An arsenic–beryllium defect pair (As_C–Be_C) in cubic diamond (carbon) (charge 0, spin 1/2, about C3v symmetry, nucleus: As with 3 C at 1.80 Å and 1 Be at 1.89 Å, part of the defect and with the most spin) was studied in HSE06 (remark: the isotropic part lacks core polarization; in a test radical the isotropic part was over 25% off the all-electron value), where its ⁷⁵As hyperfine principal component A1 (ordered by increasing magnitude) equals 1461 MHz, its ⁷⁵As hyperfine principal component A2 (ordered by magnitude) equals 1461 MHz and its ⁷⁵As principal hyperfine coupling constant of largest magnitude equals 1838 MHz.
A carbon–vacancy defect pair (C_As–V_As) in gallium(III) arsenide (charge +1, spin 1/2, about Cs symmetry, nucleus: As with 4 Ga at 2.45 to 2.48 Å, 2.45 Å from the atom with the most spin, mean of 2 alike) was studied in HSE06 (remark: this charge is never the stable one; the isotropic part lacks core polarization; in a test radical the isotropic part was over 25% off the all-electron value), where its ⁷⁵As hyperfine principal component A1 (ordered by increasing magnitude) equals 14.8 MHz, its ⁷⁵As hyperfine principal component A2 (ordered by magnitude) equals 18.2 MHz and its ⁷⁵As principal hyperfine coupling constant of largest magnitude equals 44.8 MHz.